Calculated properties

According to ωB97M-V//ωB97X-D3(BJ), gaseous Sn(hmds)2 (name: bis(bis(trimethylsilyl)amido)tin) (remark: not checked against measurements) has a first vertical ionization energy of 7.85 eV, an adiabatic ionization energy of 7.32 eV, a vertical electron affinity EA_v of 0.65 eV, an adiabatic electron affinity (AEA) of 1.19 eV and a vertical detachment energy (VDE) of the anion of 1.49 eV.

At the PBE0-D3(BJ)//ωB97X-D3(BJ) level, gaseous Sb(NH2)2 (name: diamidoantimony) (remark: not checked against measurements) shows a first vertical ionization energy of 6.92 eV, an adiabatic ionization energy of 6.45 eV, a vertical electron affinity EA_v of 0.28 eV, an adiabatic electron affinity (AEA) of 0.84 eV and a vertical detachment energy (VDE) of the anion of 1.05 eV.

At the B2GP-PLYP-D3(BJ)//ωB97X-D3(BJ) level, gaseous TiCl2(OMe)2 (name: dichlorodimethoxotitanium) (remark: not checked against measurements) shows a first vertical ionization energy of 10.79 eV, an adiabatic ionization energy of 10.01 eV, a vertical electron affinity EA_v of 0.59 eV, an adiabatic electron affinity (AEA) of 1.42 eV and a vertical detachment energy (VDE) of the anion of 2.03 eV.

According to ωB97M-V//ωB97X-D3(BJ), gaseous InH(NMe3) (name: hydrido(trimethylamine)indium) (remark: not checked against measurements) has a first vertical ionization energy of 6.94 eV and an adiabatic ionization energy of 6.70 eV.

According to CCSD(T)//ωB97X-D3(BJ), gaseous Ni(NMe2) (name: (dimethylamido)nickel) (remark: not checked against measurements; spin-contaminated) has a first vertical ionization energy of 6.81 eV, an adiabatic ionization energy of 6.80 eV and a vertical electron affinity EA_v of 0.83 eV.

According to CCSD(T)//ωB97X-D3(BJ), gaseous mmp (name: 1-methoxy-2-methyl-2-propoxyl radical) (remark: not checked against measurements) has a first vertical ionization energy of 9.33 eV, an adiabatic ionisation potential (AIP) for forming the rearranged cation of 5.55 eV, a vertical electron affinity EA_v of 1.86 eV and a vertical detachment energy (VDE) of the anion of 2.18 eV.

According to B2GP-PLYP-D3(BJ)//ωB97X-D3(BJ), gaseous TaF4(SMe) (name: tetrafluoro(methanethiolato)tantalum) (remark: not checked against measurements) has a first vertical ionization energy of 10.23 eV, an adiabatic ionization energy of 9.29 eV, a vertical electron affinity EA_v of 0.79 eV, an adiabatic electron affinity (AEA) of 1.30 eV and a vertical detachment energy (VDE) of the anion of 1.82 eV.

At the CCSD(T)//ωB97X-D3(BJ) level, gaseous CuI2 (name: copper diiodide) (remark: includes a large, rough spin-orbit shift) shows a first vertical ionization energy of 8.67 eV.

According to PBE0-D3(BJ)//ωB97X-D3(BJ), gaseous c-C4H2F4 (name: 3,3,4,4-tetrafluorocyclobutene) has a first vertical ionization energy of 11.68 eV.

At the CCSD(T)//ωB97X-D3(BJ) level, gaseous InCl(OH) (name: chloro(hydroxo)indium) (remark: not checked against measurements) shows a first vertical ionization energy of 8.82 eV, an adiabatic ionization energy of 7.93 eV, a vertical electron affinity EA_v of 2.39 eV, an adiabatic electron affinity (AEA) of 2.99 eV and a vertical detachment energy (VDE) of the anion of 3.49 eV.

According to PBE0-D3(BJ)//ωB97X-D3(BJ), gaseous ScHCl2 (name: dichlorohydridoscandium) (remark: not checked against measurements) has a first vertical ionization energy of 10.57 eV, an adiabatic ionisation potential (AIP) for forming the rearranged cation of 9.09 eV, a vertical electron affinity EA_v of 1.34 eV, an adiabatic electron affinity (AEA) of 1.55 eV and a vertical detachment energy (VDE) of the anion of 1.82 eV.

At the CCSD(T)//ωB97X-D3(BJ) level, gaseous C2HF3 (name: trifluoroethylene) shows a first vertical ionization energy of 10.62 eV and an adiabatic ionization energy of 10.07 eV.